Simulation summary

NiAl (Pm-3m), Sc migration by the vacancy mechanism, on Ni's site, paired with a vacancy of Ni
functional: r2SCAN
local magnetic moment on Sc in the transition state: 0 μ_B
saddle-point relaxation volume: 17.3 Å3
nearest scandium-aluminum distance at the transition state: 2.65 angstrom
nearest scandium-nickel distance at the transition state: 2.79 angstrom